First-principles data

monoclinic Sc6Bi5Te (space group C2/m) by r2SCAN+rVV10 → ρλ product along the least favorable axis 35.2 ×10⁻¹⁶ Ω m²
NbMnRuSi (space group F-43m) by DFT (r2SCAN) → Pugh ratio (K/G) 2.11, longitudinal sound velocity 7.04 km s⁻¹, sound velocity vT (shear mode) 3.80 km s⁻¹, Debye velocity 4.24 km s⁻¹, Debye temperature (ΘD) 532 K, κ_min 1.5 W m-1 K-1
Pd3Cd (space group I4/mmm) by DFT (r2SCAN) → imaginary part of the interband dielectric function at 3 eV 10, imaginary part of the interband dielectric function at 5 eV 5.0
monoclinic PbLu2F8 (space group C2/m) by DFT (r2SCAN) → calculated minimum direct band gap with spin-orbit coupling 5.07 eV